DFT results

rev-vdW-DF2 run on ordered GeTe0.5Se0.5 (#26), isolated sheet, layer number N = 1 finished: CBM depth below vacuum = 3.69 eV
r²SCAN run on In2Ga2AlP5 (R3m), (11-20) surface, 6.0 Å film finished: CBM depth below vacuum = 4.76 eV
PBEsol run on (10-10) ZrCe2O6 surface (#164), 13.2 Å thick film finished: CBM depth below vacuum = 3.63 eV
LDA run on B4C2SeS, sheet (remark: doubtful) finished: CBM depth below vacuum = 3.56 eV
HSE06@PBE run on Li3AlGa2S3Se3 (Cm), (010) surface, 16.5 Å film finished: CBM depth below vacuum = 4.02 eV
PBE+D3(BJ) run on WTeSe (#12), isolated sheet, layer number N = 1 finished: CBM depth below vacuum = 3.39 eV
HSE06@PBE run on α-cristobalite GeO2 (P41212), (100) surface, 9.9 Å film finished: CBM depth below vacuum = 4.56 eV
r2SCAN+D3(BJ) run on Ga2GeTe (R3m), (11-20) surface, 6.2 Å film finished: CBM depth below vacuum = 4.79 eV